HSE06 predicts that interstitial Si near the interface of Si4O5N2 on Si(001) (1.6 Å into the Si from interface 1, bonded to 1 N + 1 O + 1 Si at charge +2, bonded to 2 Si at charge -1) (remark: one site in one model; one charge is only metastable; the defect moves or rebonds away from this site; its depth differs with its charge; this method missed its lab check) has a transition level above valence band of amorphous Si4O5N2 (0/-1) of 4.57 eV and a transition level below conduction band of amorphous Si4O5N2 (0/-1) of 1.43 eV.